Calculations on a neutral Ru vacancy defect (v_Ru) (8-fold site) in Mo₂Ru₄CuAl in R3̄m (supercell of 32 atoms) with r2SCAN+SOC yield a density of states within about 0.4 eV of the Fermi level of 0.379 states/eV per atom.

With PBEsol, we obtain for a Sb-on-Cu substitution (Sb_Cu) in Pt₇Cu in Fm3̄m (1/4 substitution) (remark: doubtful) a density of states within about 0.4 eV of the Fermi level of 1.092 states/eV per atom.